Computed values

Compound & System & Functional & Remark & F dissociation energy to an interstitial site 4.2 Å into a-SiO2, E_F at the GaN CBM (positive if bound) [eV] \\
\hline
oxygen-vacancy–fluorine complex near the interface of SiO2-capped polar GaN & 1.4 Å into the amorphous SiO2 from interface 2, the N face, (000-1), of GaN against SiO2 & HSE06 & one site in one model; not checked against measurements & 0.30 \\